First-principles data

SmN in Fm-3m was studied in DFT-r2SCAN, where its formation enthalpy equals -1.7 eV per atom. Experimentally, SmN (Fm-3m) has a formation enthalpy of -330 kJ/mol (rock salt).
IrSiP in Pmn2$_1$ was studied in DFT-HSE06, where its calculated energy band gap equals 0.5 eV.
MgSnSiO$_5$ in Pnnm was studied in r2SCAN+rVV10, where its net magnetic moment μ equals 0.0 μ_B/atom.
Ti$_6$Mo$_2$Mn$_{11}$ in P-6m2 was studied in DFT-r2SCAN, where its formation enthalpy equals -0.1 eV per atom.
SrCoMnN$_2$ in P1 was studied in DFT-r2SCAN, where its net magnetic moment μ equals 0.3 μ_B/atom.
HfTaW2 in R3m was studied in DFT-r2SCAN, where its shear modulus G equals 98 GPa and its elastic modulus equals 256 GPa.
Within r2SCAN+U, LiFe21O32 in C2 is found to have a net magnetic moment μ of 0.5 μ_B/atom.
Li$_6$Ni$_2$CuN$_3$ in C2/m was studied in DFT-r2SCAN, where its mass per unit volume equals 3.45 g/cm3, its E$_{hull}$ (compound itself excluded from the hull) equals 11 meV atom⁻¹, its cohesive energy (E$_{coh}$) equals 3.47 eV per atom and its DOS at the Fermi level equals 0.03 per eV per atom.
Within DFT-r2SCAN, a (011) slab of Cr$_5$Si$_3$ in F222 is found to have a surface energy of 1.8 J/m^2.
CoTi$_2$N$_2$ in P4/nmm was studied in DFT-r2SCAN, where its mass per unit volume equals 6.10 g/cm3, its E$_{hull}$ (compound itself excluded from the hull) equals 62 meV atom⁻¹, its cohesive energy (E$_{coh}$) equals 6.23 eV per atom and its DOS at the Fermi level equals 0.36 per eV per atom.
MnPt$_2$ in I4/mmm was studied in DFT-r2SCAN, where its average volume per atom equals 15 Å³/atom.
Co$_4$Rh$_5$Pt in Amm2 was studied in DFT-PBEsol, where its mass per unit volume equals 12.34 g/cm3, its E$_{hull}$ (compound itself excluded from the hull) equals 84 meV atom⁻¹ and its DOS at the Fermi level equals 1.29 per eV per atom.
Within DFT-r2SCAN, FeGeSi in Cmce is found to have a mass per unit volume of 6.58 g/cm3, an E$_{hull}$ (compound itself excluded from the hull) of 167 meV atom⁻¹ and a cohesive energy (E$_{coh}$) of 4.42 eV per atom.
Within DFT-r2SCAN, Ba$_2$Sm$_2$Zn$_2$MnFeO$_{10}$ in P-4m2 (remark: 4f moments left out) is found to have a largest local moment of 3.63 μB, a magnetisation μ$_{0M}$ of 0.00 T and an energy of the lowest non-ferromagnetic order relative to the ferromagnetic state of -82.5 meV per magnetic atom.
Within DFT-r2SCAN, LiTiO2 in Cm is found to have a mass per unit volume of 3.95 g/cm3, an E$_{hull}$ (compound itself excluded from the hull) of 21 meV atom⁻¹ and a cohesive energy (E$_{coh}$) of 5.84 eV per atom. In experiments on LiTiO2 (Fm-3m), the density is 3.8 g/cm³ (powder, cubic, disordered Li and Ti).
Within r2SCAN+rVV10, TaCo2As3 in P63/mmc is found to have an average volume per atom of 15 Å³/atom.
CuGe$_2$Sb$_2$ in Pm was studied in r2SCAN+rVV10, where its average volume per atom equals 24 Å³/atom.
Within DFT-r2SCAN, Cr2MoO6 in Pbcn is found to have a net magnetic moment μ of 0.0 μ_B/atom.
Within r2SCAN+U, Mn$_2$WO$_4$ in P2$_1$/c is found to have a net magnetic moment μ of 0.0 μ_B/atom.
GaCr$_2$VN$_2$ in Cmcm was studied in DFT-r2SCAN, where its average volume per atom equals 11 Å³/atom.
Within DFT-r2SCAN, ZnHfMoO$_6$ in P-1 is found to have a net magnetic moment μ of 0.0 μ_B/atom.
Na$_2$HfS$_3$ in Fddd was studied in r2SCANh, where its width of the stable potential window against sodium equals 2.06 V.
LiNi$_3$Fe$_3$O$_8$ in R-3m was studied in DFT-r2SCAN, where its largest local moment equals 3.78 μB, its magnetisation μ$_{0M}$ equals 0.25 T and its energy of the lowest non-ferromagnetic order relative to the ferromagnetic state equals -218.5 meV per magnetic atom.
LiTaNb$_2$N$_4$ in Pbcn was studied in DFT-r2SCAN, where its net magnetic moment μ equals 0.0 μ_B/atom.